Calculated properties

A 2D slab of ordered Sn0.5Ge0.5Se2 was studied in SCAN, where its electron affinity χ equals 5.55 eV.
A 2D slab of ScBiSeTe2 (+2.4% uniaxial strain along a shortest lattice vector) was studied in GGA-PBE, where its electron affinity χ equals 4.68 eV.
Within r²SCAN, a 2D slab of HgCl2 is found to have an electron affinity χ of 5.11 eV.
Within HSE03, a sheet of CrCl3 is found to have an electron affinity χ of 4.68 eV.
A 2D slab of Zn2PBr was studied in PBEsol+D3 (remark: doubtful), where its electron affinity χ equals 3.82 eV.
A 2D slab of MoO3 (+1.5% biaxial strain in its plane) was studied in PBE0@PBE, where its electron affinity χ equals 5.89 eV.
A sheet of GaSe was studied in HSE06@PBE, where its electron affinity χ equals 3.67 eV.
A 2D slab of ordered W0.5Mo0.5S2 (+1.5% biaxial strain in its plane) was studied in RPBE, where its electron affinity χ equals 4.17 eV.
A 2D slab of Hf3SSe3Te2 was studied in DFT-LDA, where its electron affinity χ equals 5.06 eV.
Within GGA-PBEsol, a sheet of Mo2S3Se (-1.2% biaxial strain in its plane) (remark: doubtful) is found to have an electron affinity χ of 4.17 eV.
A 2D slab of BiScSe2Te was studied in revPBE (remark: doubtful), where its electron affinity χ equals 4.08 eV.
A 2D slab of GaCl3 was studied in GGA-PBEsol, where its electron affinity χ equals 3.91 eV.
A 2D slab of PtSn2S3Se3 was studied in PBE0@PBE (remark: doubtful), where its electron affinity χ equals 4.17 eV.
Within GGA-PBE, a 2D slab of ordered InSe0.75S0.25 (+2% biaxial strain in its plane) (remark: doubtful) is found to have an electron affinity χ of 4.75 eV.
A 2D slab of InBi2SbTe6 was studied in optB88-vdW (remark: doubtful), where its electron affinity χ equals 4.68 eV.
Within GGA-PBEsol, a 2D slab of ordered SnS0.5Se0.5 is found to have an electron affinity χ of 3.40 eV.
A 2D slab of Hf3S4Se2 (+0.5% uniaxial strain in its plane, at right angles to a shortest lattice vector) was studied in PBE0@PBE, where its electron affinity χ equals 4.35 eV.
A 2D slab of Sc2Te3 (-2% uniaxial strain along a shortest lattice vector) was studied in HSE, where its electron affinity χ equals 4.46 eV.
Within GGA-PBEsol, a 2D slab of ordered In0.5Ga0.5Se (remark: doubtful) is found to have an electron affinity χ of 4.20 eV.
A 2D slab of PtS2 was studied in GGA-PBE, where its electron affinity χ equals 4.56 eV.
Within GGA-PBEsol, a 2D slab of Sn2TiS6 is found to have an electron affinity χ of 5.83 eV.
Within GGA-PBE, a 2D slab of Mo2WS4TeSe (+1.5% biaxial strain in its plane) (remark: doubtful) is found to have an electron affinity χ of 3.71 eV.
A 2D slab of Sb2Se2Te was studied in r²SCAN (remark: doubtful), where its electron affinity χ equals 4.23 eV.
Within PBE+SOC, a 2D slab of MoS2 (+1% uniaxial strain along a shortest lattice vector) is found to have an electron affinity χ of 4.37 eV.
Within PBE0@PBE, a 2D slab of Sn2MgO3 is found to have an electron affinity χ of 2.04 eV.
Within DFT-LDA, a 2D slab of GeSe (+0.5% biaxial strain in its plane) is found to have an electron affinity χ of 3.62 eV.
Within GGA-PBEsol, a sheet of BiSbTe3 (+0.75% uniaxial strain in its plane, at right angles to a shortest lattice vector) is found to have an electron affinity χ of 4.43 eV.
A 2D slab of ordered ZrS1.5Se0.5 (+1.6% biaxial strain in its plane) was studied in r²SCAN, where its electron affinity χ equals 5.74 eV.
Within HSEsol, a 2D slab of CdF2 (+0.8% uniaxial strain along a shortest lattice vector) is found to have an electron affinity χ of 4.56 eV.
A sheet of PtSe2 (-0.75% biaxial strain in its plane) was studied in PBEsol+SOC, where its electron affinity χ equals 4.30 eV.
Within DFT-LDA, a 2D slab of HfSSe (remark: doubtful) is found to have an electron affinity χ of 5.31 eV.
A sheet of Zr2SnSe6 was studied in GGA-PBE, where its electron affinity χ equals 5.88 eV.